[r2SCAN+rVV10] V(110)/LaAlO3(10−10) (remark: the interface didn't stay intact; this method failed a lab check: a work of adhesion's change between two substrates): work of separation = 2.17 J/m², work of adhesion (at most twice the metal's surface energy) = 2.17 J/m², contact angle = 105 degrees
[r2SCAN+rVV10] Sb(0001)/CaF2(110) (remark: this method failed a lab check: a work of adhesion's change between two substrates): work of separation = 0.27 J/m², work of adhesion (at most twice the metal's surface energy) = 0.27 J/m², contact angle = 97 degrees